Calculated properties

Crystal  Space group  Method  Remark  ΔE$_f$ [eV/atom]
Fe2HgCd  Fm-3m  MACE-MPA-0 (machine-learned potential)  not the ground state  0.48
cubic Ba1 Hf2 O6 Sr1  Fm-3m  PBEsol  -  -3.49
AlGa2P2As  Imm2  PET-OMAD-S (machine-learned potential)  -  -0.41
LiAsF$_6$  R-3  PBEsol  -  -2.41
Ru3VO6  R3  PBE  doubtful  -1.27
Ge3Si  P3m1  LAK  doubtful: it includes the strain energy of another functional's geometry  0.05
Ge$_7$C  P-43m  SevenNet-l3i5 (machine-learned potential)  -  0.28
In$_2$Au$_2$O$_3$S$_3$  C2  SevenNet-0 (machine-learned potential)  -  -0.52
Na2GeO3  Cmc21  PBEsol  -  -1.82
In4AsSb3  P-4m2  PBE  -  -0.14
Cr3In2  R-3m  PET-OMat-S (machine-learned potential)  -  0.31
Ti$_2$S$_2$SeTe  P3m1  PBE  doubtful: it includes the strain energy of another functional's geometry  -1.01
Ba$_2$MnOs$_4$Si$_4$ (barium manganese osmium silicide)  Cmcm  PBE  -  -0.28
NiCoPtAl$_3$ intermetallic  P4mm  PBE  -  -0.72
TaVMo$_2$O$_{11}$ (tantalum vanadium molybdenum oxide)  R3m  PBE+D3(BJ)  -  -2.16
InB$_2$AsBi$_2$  Cm  PET-OMAD-S (machine-learned potential)  -  0.48